tetragonal AlInTiHf (I4/mmm) was studied in PBEsol, where its mean atomic volume equals 18 Å³ per atom. tetragonal Pt₁₂W₂Mo (I4/m) was studied in PET-MAD-S 1.6 (machine-learned potential), where its mean atomic volume equals 15 Å³ per atom.